TiNb3 in Fm-3m, (110) surface, 13.8 Å film by r2SCAN+SOC → electronic density of states near the Fermi level (within about 0.2 eV) 1.536 states/eV per atom
(11-20)-oriented rhombohedral Au1 Ni1 Sn6 surface in R-3, slab thickness = 12.7 Å by HSE06 hybrid DFT → electronic density of states near the Fermi level (within about 0.2 eV) 0.375 states/eV per atom
trigonal Al3 Co1 Ni1 Rh1 in P3m1 by DFT-LDA → electronic density of states near the Fermi level (within about 0.2 eV) 0.702 states/eV per atom, maximum local spin moment 0.000 μ_B
rhombohedral Au2 Cu1 Sr1 in R-3m by r2SCAN+SOC → electronic density of states near the Fermi level (within about 0.2 eV) 0.269 states/eV per atom, mean Fermi velocity ⟨vF⟩ 7.782 10⁵ m/s